First-principles data

| compound | space group | system | method | remark | formation enthalpy [eV atom⁻¹] | expt. |
|---|---|---|---|---|---|---|
| HgF | P63mc | - | r2SCAN+D3(BJ) | - | -1.0 | HgF (I4/mmm): formation enthalpy = -246.2 kJ/mol (298 K) |
| tetragonal ordered YGa₀.₅Al₀.₅ | No. 123 | - | MS1 | - | -0.5 | - |
| orthorhombic Cd₂Co | No. 70 | - | BEEF-vdW | doubtful: it includes the strain energy of another functional's geometry | 0.2 | - |
| tetragonal CaPt₃Sc₂ | No. 123 | - | N12 | - | -1.0 | - |
| ScTi3Si2 | Fmm2 | - | r2SCAN-L | doubtful: it includes the strain energy of another functional's geometry | -0.6 | - |
| BaLi4Sb2 | R-3m | - | LDA | doubtful: it includes the strain energy of another functional's geometry | -0.9 | - |
| cubic RuTi₃ | No. 225 | - | HSE06 | doubtful: it includes the strain energy of another functional's geometry | -0.5 | - |
| Zr2TiS4Se2 | P3m1 | - | PET-MAD-S 1.6+D3(BJ) (machine-learned potential) | - | -1.7 | - |
| CaCuP | Amm2 | - | r2SCAN | - | -1.0 | - |
| cubic Co₂IrNb | No. 225 | - | LAK | - | -0.2 | - |
| orthorhombic CaPb₂Te₃ | No. 71 | - | MACE-MPA-0 (machine-learned potential) | - | -0.8 | - |
| tetragonal Al₄Ni₃Ru₂Ta | No. 99 | - | SevenNet-0 (machine-learned potential) | - | -0.7 | - |
| rhombohedral BaFSi | No. 166 | - | PET-MAD-S 1.6 (machine-learned potential) | - | -2.3 | - |
| tetragonal LaO₂TeY | No. 107 | - | r2SCAN+rVV10 | - | -3.3 | - |
| rhombohedral Al₄Co₂Pt | No. 166 | R-3m order with 50% unlike pairs | LDA | doubtful: it includes the strain energy of another functional's geometry | -0.7 | - |
| rhombohedral Al₇As₃P₄ | No. 160 | - | MACE-MPA-0 (machine-learned potential) | - | -0.6 | - |
| Ba2Mg6Si2Ge | Ima2 | - | PET-OMat-S (machine-learned potential) | - | -0.3 | - |
| tetragonal Cr₃V₅ | No. 123 | - | RPA@r2SCAN | - | 0.0 | - |
| tetragonal MgSe₄Y₂ | No. 82 | - | LDA | - | -1.4 | - |
| hexagonal GePdZr | No. 186 | - | LDA | doubtful: it includes the strain energy of another functional's geometry | -0.9 | - |
| Hf2Si | I4/mcm | - | HSE06 | - | -0.8 | formation enthalpy = -190 kJ/mol (298 K) |
| rhombohedral AuBiSn | No. 166 | - | rVV10 | - | -0.1 | - |
| hexagonal CrMoN₄Ru₂ | No. 187 | - | PBEsol | - | -0.1 | - |
| monoclinic BGeLiS₄ | No. 5 | - | MS1 | doubtful: it includes the strain energy of another functional's geometry | -0.5 | - |